Crystal & Symmetry & System & Functional & Remark & Result \\
\hline
baddeleyite-type hafnium dioxide & - & substitutional Re impurity at the Hf site (Re$_{\mathrm{Hf}}$), net spin 2 μB at charge -1 and 3 μB at charge -2 & DD-r2SCAN & a lower electronic state was found; one charge is never the lowest (negative U); the spin is unsure; one vibration describes it poorly; such values missed their lab check & Huang-Rhys parameter for charge state -1, from the relaxed geometry of charge state -2 92; effective vibrational energy ħΩ of the charge -1 state along the -1/-2 configuration coordinate 23 meV; effective vibrational energy ħΩ of the charge -2 state along the -1/-2 configuration coordinate 18 meV \\
α-Al2O3 & R-3c & Mg on Al's site, charge +1, spin 1, about C1 symmetry, nucleus: O with 4 Al at 1.87 to 2.02 Å, 2.48 Å from the atom with the most spin & PBEsol on HSE06 geometries & - & ¹⁷O A$_{iso}$ -5.33 MHz; anisotropic part b of the ¹⁷O hyperfine interaction (A∥ = a$_{iso}$ + 2b) -13.0 MHz; ¹⁷O C$_Q$ -1.20 MHz; spin density integrated over the atom's Voronoi cell 0.163 electrons \\
bare W(110) versus amorphous SiO2 with 4.1 OH per nm² & - & initial uptake of MoCl5 after the inhibitor dichlorodimethylsilane (100 Pa; a full layer wherever it stays), precursor at 10 Pa & transition-state theory on rev-vdW-DF2//r2SCAN+rVV10 (no better than guessing on published processes) & this method missed its lab check on sticking probabilities; first steps on ideal surfaces, not a film's selectivity; one patch of a glass that a learned potential made; the slab has a lower form; this approach missed its lab check on selectivity; uptake on SiO2 may be too low; uptake on W(110) may be too high & log10 of the uptake rate ratio of W(110) to SiO$_2$ at 250 °C 2.0; log10 of the uptake rate ratio of W(110) to SiO$_2$ at 400 °C 2.5; log10 of the uptake rate ratio of W(110) to SiO$_2$ at 550 °C 2.8 \\
cyclo[CH$_2$CH$_2$CH$_2$CHCH](ads) on Mo(110) & - & - & optB88-vdW//rev-vdW-DF2 & the same calculation in rev-vdW-DF2 missed its lab check on binding energies & adsorption free energy in the harmonic approximation at 200 °C and 10 Pa -0.44 eV; adsorption free energy in the harmonic approximation at 300 °C and 10 Pa -0.16 eV; adsorption free energy in the harmonic approximation at 400 °C and 10 Pa 0.12 eV \\
V_O near the a-HfO$_2$/a-In$_2$O$_3$ interface & - & 6.5 Å into the amorphous In2O3 from interface 1, total charge +2, reaction: H in the O vacancy + H on a nearby anion → the vacancy + H2 & HISS & one path at one site in one model; may include a change elsewhere in the stack; the reactants have a lower arrangement; not checked against measurements & activation energy of the forward reaction 1.16 eV \\
adlayer of CH$_3$O on the Si termination of NbSi$_2$(10$\bar{1}$2) & - & 1.53 nm² cell & RPBE//rev-vdW-DF2 & not checked against measurements; the surface itself rearranges & adlayer energy of formation normalized per adsorbate, 7.8 adsorbates per nm², reference gases CH$_4$, H$_2$O and H$_2$ 0.83 eV; adlayer energy of formation normalized per adsorbate, 8.5 adsorbates per nm², reference gases CH$_4$, H$_2$O and H$_2$ 0.92 eV; adlayer energy of formation normalized per adsorbate, 9.1 adsorbates per nm², reference gases CH$_4$, H$_2$O and H$_2$ 1.05 eV; adlayer energy of formation normalized per adsorbate, 11.7 adsorbates per nm², reference gases CH$_4$, H$_2$O and H$_2$ 1.48 eV \\
1T-tantalum carbosulfide & - & r2SCAN structure & HSE06 + Boltzmann transport with a constant mean free path & not checked against measurements; without dispersion, so weakly bound layers or chains may lie too far apart & transverse orbital magnetoresistance Δρ/ρ at Bλ = 100 T nm (averaged over three axes) 1.8 %; transverse orbital magnetoresistance Δρ/ρ at Bλ = 1000 T nm (averaged over three axes) 55 %; relative resistivity change from orbital motion in a longitudinal magnetic field, averaged over three axes at Bℓ = 100 T nm 1.8 %; relative resistivity change from orbital motion in a longitudinal magnetic field, averaged over three axes at Bℓ = 1000 T nm 26 % \\
bare Cu(111) & - & bis(ethylcyclopentadienyl)ruthenium adsorbed on a full inhibitor layer of pyridine (bound by pyridine → C5H4N* + ½ H2; 4.7 per nm²), 1.48 nm² cell, gas at 10 Pa & transition-state theory on optB88-vdW//r2SCAN+rVV10 & not checked against measurements; with estimated vibrations & log10 θ$_{eq}$ of the intact molecule at 250 °C, neglecting reactions -7.9 \\
methylated amorphous SiO$_2$ with 2.8 Si-CH$_3$/nm² and 1.4 OH/nm² (model of SiOCH) & - & reaction OH* + PhPO3H2 → C6H6O3P* + H2O (PhPO3H2 = phenylphosphonic acid), 1.45 nm² cell, gas at 10 Pa & transition-state theory on r2SCAN+rVV10 & this method missed its lab check on sticking probabilities; one patch of a glass that a learned potential made; the slab may have a lower form & log10 of the net rate per site in s⁻¹ at 150 °C, ignoring competing reactions -9.0; log10 of the net rate per site in s⁻¹ at 250 °C, ignoring competing reactions -6.8; log10 of the net rate per site in s⁻¹ at 350 °C, ignoring competing reactions -6.1; log10 of the net rate per site in s⁻¹ at 450 °C, ignoring competing reactions -5.5 \\
CI adsorbate on Ru(0001) & - & - & r2SCAN+rVV10//rev-vdW-DF2 & the same calculation in rev-vdW-DF2 missed its lab check & formation energy relative to CH$_4$(g), HI(g) and H$_2$(g) 0.48 eV \\
In-Ga-Zn oxide (amorphous, 4:2:3 metal atomic ratio) & - & In atom (bonded to 4 O at 2.01 to 2.07 Å), defect-free, quenched sample 3 & r2SCAN meta-GGA & such values missed their lab check, which had only other elements; a learned potential made the glass & ¹¹⁵In nuclear quadrupole coupling constant (C_Q) 195 MHz; EFG asymmetry parameter η 0.12 \\
gas-phase dissociative electron attachment e⁻ + TiCp(NH2)3 → Ti(NH2)3⁻ + Cp & - & - & ωB97M-V//ωB97X-D3(BJ) & not checked against measurements; a ground state's spin is unsure; spin-contaminated & thermochemical reaction threshold ΔE(0 K) 3.29 eV \\